Calculated properties

otherwise clean Si (001)-2×1 surface with −1.5% in-plane lattice strain, reaction SiH2Cl* → SiHCl* + H* (decomposition of an adsorbed fragment; the group's H moves to a surface Si atom that is three or more bonds from its site, and its Si atom bonds to a surface Si atom that is two bonds from its site) at the two atoms of one dimer (Si-SiH2Cl and Si-Cl), 2.29 nm² cell by r2SCAN+rVV10 (remark: a bare dimer is flat rather than buckled in some state; the reference surface relaxed to a lower form) → ΔZPE‡ -0.10 eV
β-Si3N4(0001) (NH2: 6.0 nm⁻², NH: 6.0 nm⁻²), etch step (*N)2(*NH)Ge(NH2) + HCl(g) → (*N)2(*NH)GeCl + NH3(g) (HCl replacing NH2; Ge in place of the reacting Si atom), 1.50 nm² cell by r2SCAN+rVV10 (remark: a proton is already shared or passed in the adsorbed state; the saddle covers only a later part of the step) → zero-point energy term ΔZPE in the reaction barrier from the adsorbed state -0.01 eV
(101)-oriented alpha-cristobalite SiO2 with a silanol number of 4.9 OH/nm2 (all single silanols), reaction O-AlCl2* + H2O2 → O-AlCl(OOH)* + HCl (co-reactant's ligand exchange; following O-H* + AlCl3 → O-AlCl2* + HCl; the grafted Al is bonded to one O and one OH of the surface), 1.63 nm² cell by r2SCAN+rVV10 → vibrational zero-point contribution to the energy barrier from the adsorbed state -0.05 eV, ZPE contribution to the barrier height measured from the separated reactants 0.01 eV, ZPE correction to the pre-reaction adsorption energy 0.05 eV, zero-point energy correction to the reaction energy (separated reactants to separated products) -0.10 eV
hydroxylated m-ZrO2(-111) with 4.5 bridging OH per nm², reaction O-H* + Si2Cl6 → O-Si(SiCl3)Cl2* + HCl (first ligand exchange; SiCl3 = trichlorosilyl), 1.33 nm² cell by r2SCAN+rVV10 (remark: the saddle covers only part of the step) → vibrational zero-point contribution to the energy barrier from the adsorbed state -0.09 eV, ZPE contribution to the barrier height measured from the separated reactants -0.06 eV
bare InP(110), etch step SOCl2(g) → 2 Cl (each on 1 In) + SO (on 1 In and 1 P) (SOCl2 breaking its S-Cl bond), 1.47 nm² cell by r2SCAN+rVV10 → difference in zero-point energy between the transition state and the adsorbed state (TS minus adsorbed) -0.02 eV, ZPE correction to ETS (referenced to separated reactants) -0.01 eV, ZPE correction to the adsorption energy before reaction 0.01 eV, difference in zero-point vibrational energy between the product and the separated reactants -0.02 eV
m-HfO2(-111) fluorinated to 18.3 F per nm², ligand transfer F* + SiF2Cl2 → Cl* + SiF3Cl, which hands Cl to a top Hf atom (originally bonded to 5 F and 3 O), 1.31 nm² cell by r2SCAN+rVV10 (remark: the starting site has a lower form; the surface is metastable, as it has a lower form) → difference in zero-point energy between the transition state and the adsorbed state (TS minus adsorbed) 0.00 eV, ZPE correction to ETS (referenced to separated reactants) 0.02 eV, ZPE correction to the adsorption energy before reaction 0.02 eV
otherwise clean InSb(110), reaction CH3* + H* → CH4(g) (recombinative desorption) at two bonded surface atoms (In-CH3 and Sb-H), 1.80 nm² cell by r2SCAN+rVV10 → ΔZPE‡ -0.05 eV, ZPE correction to the reaction energy, with separated products as the final state 0.08 eV
(0001) surface of GaN with an Cl : top-Ga ratio of 3 : 4, ligand transfer Cl* + HCOOH → HCOO* + HCl, which hands HCOO to a top Ga atom (originally bonded to 3 N and 2 Cl), 1.05 nm² cell by r2SCAN+rVV10 (remark: the polar slab has an unscreened field) → difference in zero-point energy between the transition state and the adsorbed state (TS minus adsorbed) -0.17 eV, ZPE correction to ETS (referenced to separated reactants) -0.06 eV, ZPE correction to the adsorption energy before reaction 0.1 eV